Calculated properties

GeS4Sr2 [Ama2, #40] by r²SCAN+rVV10 -> mean Bader basin volume V_Bader of Sr 19.3 Å3, mean Bader basin volume V_Bader of Ge 12.5 Å3, mean Bader basin volume V_Bader of S 31.7 Å3